Simulation summary

[HSE] Ta₂TiMoSi₄ [#25]: D(E) averaged from about 0.2 eV below to about 0.2 eV above E_F = 0.318 states/eV per atom
[GGA-PBEsol] Li₂ZnGeTe₄ [#121]: conduction-band effective mass = 0.21 mₑ
[EV93] BaGeF4 [Amm2]: theoretical bandgap = 4.3 eV
[TASK] ordered In₀.₅Ga₀.₅AlO₃ [#148]: theoretical bandgap = 5.1 eV
[LDA (VWN)] InGaSSe [R3m], -2% biaxial strain in the (0001) plane: theoretical bandgap = 0.8 eV
[PET-MAD-S 1.6 (machine-learned potential)] Na3Ba2CaP2As [Amm2]: lowest ω_opt(Γ) (< 0 if imaginary) = 70.43 1/cm
[r²SCAN] Cs₂FBr [#166] (remark: without LO-TO splitting): maximum zone-center phonon frequency (no LO-TO splitting) = 152 1/cm
[LDA] Ca₂WO₅ [#5] (remark: doubtful: it includes the strain energy of another functional's geometry): E_form = -3.0 eV per atom